{"compound": "SnAu2InBi", "space_group": "P3m1", "method": "PBEsol", "computed band gap [eV]": 0.00}